Simulation summary

## Ba2SrGa2As4 (space group C2/m)
r2SCAN+rVV10 results
average second-order on-site IFC of Ba atoms: 55 N/m
average second-order on-site IFC of Sr atoms: 86 N/m
average second-order on-site IFC of Ga atoms: 105 N/m
average second-order on-site IFC of As atoms: 96 N/m

## intermetallic Ru2Al3 (space group I4/mmm)
r²SCAN results
average second-order on-site IFC of Ru atoms: 235 N/m
average second-order on-site IFC of Al atoms: 161 N/m

## ZnGaAlSe4 (zinc gallium aluminum selenide) (space group I-4)
r²SCAN results
average second-order on-site IFC of Zn atoms: 99 N/m
average second-order on-site IFC of Ga atoms: 153 N/m
average second-order on-site IFC of Al atoms: 167 N/m
average second-order on-site IFC of Se atoms: 135 N/m

## O3SY3 (space group R-3)
r²SCAN results
average second-order on-site IFC of Y atoms: 209 N/m
average second-order on-site IFC of O atoms: 164 N/m
average second-order on-site IFC of S atoms: 121 N/m